Q: What does LDA give for Sc2CrSbO8 (Cmmm)?
A: The theoretical largest gap near E_F is 0.404 eV and the theoretical E_gap (HOMO-LUMO) is 0.404 eV.

Q: What does MN12-SX give for ordered In0.25Ga0.75P0.5Sb0.5 (P-4m2)?
A: The theoretical largest gap near E_F is 0.592 eV and the theoretical E_gap (HOMO-LUMO) is 0.592 eV.